First-principles data

tetragonal AuGaTe2 [#123], P4/mmm configuration, 50% heteroatomic pairs
functional: SevenNet-l3i5 (machine-learned potential)
shear modulus (Hill average): 20.11 GPa
Young's modulus (Hill average): 54.00 GPa
highest zone-centre vibration of the computed cell: 122.5 cm⁻¹
energy relative to the P4/nmm order: -2.005 meV/atom

rhombohedral CuBiO3 [#167], P = 6 GPa
functional: PBE+D3
remark: doubtful
density of states within about 0.2 eV of the Fermi level: 0.345 states/eV per atom

In3GaAs4 [P-43m]
functional: PBE
volume: 28.1 Å³/atom

Pb3SnTi2O9 [P4mm]
functional: PBEsol+U
hole mass (harmonic mean over directions): 0.703 m_e

trigonal CrMoN2 [#156], (0001) plane strained biaxially by -1.5%
functional: PBEsol
lattice constant a: 2.719 Å
lattice constant c: 10.84 Å
density: 8.417 g/cm³
mean distance to the nearest neighbour: 2.054 Å
shortest distance from Mo to its first shell of neighbours: 2.101 Å
longest distance from Mo to its first shell of neighbours: 2.177 Å

Cu2GaAlSe4 [I-4]
functional: LDA
formation energy: -0.49 eV/atom

monoclinic IrAgCu4 [#6]
functional: SevenNet-l3i5 (machine-learned potential)
lowest optical phonon at the zone centre (negative if imaginary): 45.72 cm⁻¹

trigonal ordered W0.5Mo0.5Al5 [#149], P = 12 GPa
functional: r2SCAN
calculated band gap: 0.00 eV